Calculated properties

compound, method, remark, result
dissociation step *C2H5 → *CH3 + *CH2 on the (0001) facet of Ru, harmonic transition-state theory on r²SCAN+rVV10//rev-vdW-DF2, the same calculation in rev-vdW-DF2 missed its lab check on barriers, "decadic logarithm of the forward rate coefficient in s⁻¹ at 200 °C 3.9; decadic logarithm of the forward rate coefficient in s⁻¹ at 300 °C 5.6; decadic logarithm of the forward rate coefficient in s⁻¹ at 400 °C 6.8; log10 of the reverse rate constant in s⁻¹ at 300 °C, per site at unit coverages 0.3"
the reaction CH2CH2I* → CH2ICH* + H* on Mo(110), harmonic transition-state theory on optB88-vdW//rev-vdW-DF2, the same calculation in rev-vdW-DF2 missed its lab check on barriers; a reactant or product has no intact minimum, decadic logarithm of the forward rate coefficient in s⁻¹ at 200 °C 8.8; decadic logarithm of the forward rate coefficient in s⁻¹ at 300 °C 9.6; decadic logarithm of the forward rate coefficient in s⁻¹ at 400 °C 10.2
the reaction IrO(MeCp)* → Ir(MeCp)* + O* on Ir(211), harmonic transition-state theory on RPBE//rev-vdW-DF2, -, "decadic logarithm of the forward rate coefficient in s⁻¹ at 200 °C 8.5; decadic logarithm of the forward rate coefficient in s⁻¹ at 300 °C 9.3; decadic logarithm of the forward rate coefficient in s⁻¹ at 400 °C 9.8; log10 of the reverse rate constant in s⁻¹ at 300 °C, per site at unit coverages -1.7"
bimolecular surface reaction of RhCl3 and BH2 adsorbates to RhCl2 and BH2Cl adsorbates on the (111) face of rhodium, harmonic transition-state theory on r²SCAN+rVV10//rev-vdW-DF2, the same calculation in rev-vdW-DF2 missed its lab check on barriers; the slab's lower magnetic state isn't used, "log10 of the forward reaction rate per site in s⁻¹ at unit coverages and 200 °C 7.1; log10 of the forward reaction rate per site in s⁻¹ at unit coverages and 300 °C 7.9; log10 of the forward reaction rate per site in s⁻¹ at unit coverages and 400 °C 8.6; log10 of the reverse rate constant in s⁻¹ at 300 °C, per site at unit coverages 8.8"
N(CH3)2(a) → CH3NCH2(a) + H(a) step on the C49-TiSi2(021) slab terminated by Si (bulk cell with a < c < b), harmonic transition-state theory on rev-vdW-DF2, this method missed its lab check on barriers, "decadic logarithm of the forward rate coefficient in s⁻¹ at 200 °C -0.1; decadic logarithm of the forward rate coefficient in s⁻¹ at 300 °C 2.2; decadic logarithm of the forward rate coefficient in s⁻¹ at 400 °C 3.8; log10 of the reverse rate constant in s⁻¹ at 300 °C, per site at unit coverages 4.1"